When HfZr2C3 [I4/mmm] is calculated with PBEsol, the DOS near EF (about ±0.2 eV) is 0.141 states/eV per atom, the GH is 176.7 GPa, the Hill Young's modulus EH is 426.4 GPa, the C11 is 471.0 GPa, the C12 is 148.4 GPa and the C13 is 106.5 GPa.